Compound  Symmetry  Case  Theory  Result
monoclinic ordered In₀.₇₅Al₀.₂₅N  C2/m, monoclinic  +1% uniaxial strain along [010]  DFT (PBE)  lattice parameter a 10.71 Å; length of lattice vector b 3.253 Å; c-axis length 5.598 Å; density ρ 7.398 g/cm³; average nearest-neighbor distance ⟨dNN⟩ 2.203 Å; shortest In nearest-neighbour distance 2.268 Å
cubic ordered Ca₀.₅Sr₀.₅RuO₃  Fm-3m, cubic  -  LAK  electronic density of states near the Fermi level (within about 0.2 eV) 0.258 states/eV per atom; spin polarization near EF -69.18 %; maximum site-projected spin moment 1.431 μ_B